Computed values

DD-PBE0 on HSE06 geometries predicts that Ca on Al's site next to Y on Al's site in α-Al2O3 (R-3c) (charge 0, spin 1/2, about C1 symmetry, nucleus: O with 2 Al at 1.84 to 1.91 Å, 1 Y at 2.10 Å and 1 Ca at 2.23 Å, 2.26 Å from the atom with the most spin) (remark: the sign means little, as η is near 1) has a ¹⁷O quadrupolar coupling constant CQ of 4.63 MHz.

r2SCAN on HSE06 geometries predicts that La on Hf's site next to La on Hf's site in HfSiO4 (I41/amd) (charge 0, spin 1, about C1 symmetry, nucleus: O with 1 Si at 1.65 Å and 2 Hf at 2.17 to 2.29 Å, 2.26 Å from the atom with the most spin) (remark: the defect's images may have set the spin's place) has a ¹⁷O quadrupolar coupling constant CQ of 3.65 MHz and an atomic spin population (Voronoi partitioning) of 0.309 electrons.

r2SCAN on HSE06 geometries gives Pd incorporated on the Zn sublattice in wurtzite ZnO (P6₃mc, No. 186) (charge +2, spin 1, about C3v symmetry, nucleus: O with 4 Zn at 1.94 to 1.98 Å, 4.97 Å from the atom with the most spin, mean of 6 alike) a ¹⁷O quadrupolar coupling constant CQ of -0.42 MHz and an atomic spin population (Voronoi partitioning) of 0.017 electrons.

r2SCAN on HSE06 geometries predicts that Sc on Hf's site next to Si on Hf's site in monoclinic HfO2 (P21/c) (charge -2, spin 1/2, about C1 symmetry, nucleus: O with 3 Hf at 2.07 to 2.13 Å, 2.8 Å from the atom with the most spin) has a ¹⁷O quadrupolar coupling constant CQ of 0.97 MHz and an atomic spin population (Voronoi partitioning) of 0.048 electrons.